First-principles data

According to r2SCAN meta-GGA, the (110) facet of MnRuCoSi [No. 216] (4.0 Å thick layer) has a workfunction of 4.51 eV.

According to MS-B86bl, Ag substituting for Ir in MgNbIrNi [F-43m] (1 in 8) (remark: doubtful: it includes the strain energy of another functional's geometry) has a substitutional energy of 1.64 eV.